First-principles data

## MgAg2SiTe3S (P1, No. 1)
PBEsol results
frequency of the lowest Γ-point optical mode (negative values denote imaginary frequencies): 24.93 cm-1

## AsSeF (P21, No. 4)
r2SCAN+D3(BJ) results
frequency of the lowest Γ-point optical mode (negative values denote imaginary frequencies): 62.26 cm-1
relative permittivity ε_r (electronic contribution, averaged over directions): 5.940
static refractive index n(0) averaged over directions: 2.437

## Ga3AlPBi3 (Pmm2, No. 25)
PET-MAD-S 1.6 (machine-learned potential) results
frequency of the lowest Γ-point optical mode (negative values denote imaginary frequencies): 43.01 cm-1

## CsMoTeO6 (P312, No. 149)
MACE-MPA-0 (machine-learned potential) results
frequency of the lowest Γ-point optical mode (negative values denote imaginary frequencies): 45.04 cm-1

## CdCr2VO6 (R3, No. 146)
PBEsol results
frequency of the lowest Γ-point optical mode (negative values denote imaginary frequencies): 106.2 cm-1

## CsTaH6 (R-3, No. 148)
PET-MAD-S 1.6 (machine-learned potential) results
remark: doubtful
frequency of the lowest Γ-point optical mode (negative values denote imaginary frequencies): -615.9 cm-1

## FePt3Pd3 (Cm, No. 8)
PET-OMat-S (machine-learned potential) results
frequency of the lowest Γ-point optical mode (negative values denote imaginary frequencies): 69.55 cm-1

## Zr2CoZn (P4/mmm, No. 123)
PBEsol results
remark: not the ground state; doubtful
frequency of the lowest Γ-point optical mode (negative values denote imaginary frequencies): 107.6 cm-1